Computed values

Compound & Space group & Functional & Remark & ΔE$_f$ [eV per atom] \\
\hline
ordered Sc$_{0.25}$In$_{0.5}$Al$_{0.25}$N & Cmmm, orthorhombic & PET-OMat-S (machine-learned potential) & doubtful: the cell's symmetry or starting geometry may have kept it from a lower structure & -0.51 \\
ordered NiGe$_{0.25}$Si$_{0.75}$ & Pm, monoclinic & DFT-r2SCAN & doubtful: it includes the strain energy of another functional's geometry & -0.42 \\
tantalum niobium carbide TaNbC & P31m, trigonal & DFT-PBEsol & - & -0.59 \\
gallium scandium aluminum oxide Ga$_4$Sc$_3$AlO$_{12}$ & P1, triclinic & DFT-PBEsol & - & -2.65 \\